| compound | space group | method | result |
|---|---|---|---|
| MoFe | P4/mmm, no. 123 | DFT (PBEsol) | near-Fermi-level density of states (DOS, window half-width ≈ 0.2 eV) 0.800 states/eV per atom; spin polarization near the Fermi level -19.17 %; maximum local spin moment 2.561 μB |
| CoPtCu | P3m1, no. 156 | EAM (force field) | frequency of the lowest Γ-point optical mode (negative values denote imaginary frequencies) 75.38 1/cm |